compound	symmetry	case	theory	result
CsRbLi2S2	No. 99	-	DFT (PBEsol)	cell volume per atom 24.0 Å³/atom
Na2SiTeO6	No. 146	-	r2SCAN+rVV10	cell volume per atom 11.2 Å³/atom
PbAt2	No. 186	-	rVV10	cell volume per atom 45.1 Å³/atom
In4BSb5	No. 44	biaxial ε_∥ = +0.5%, (001) plane	DFT (PBEsol)	electronic DOS in a window of about ±0.2 eV centered on the Fermi energy 0.064 states/eV per atom; strain-induced change in total energy 0.312 meV per atom; average in-plane stress (tensile positive) 0.338 GPa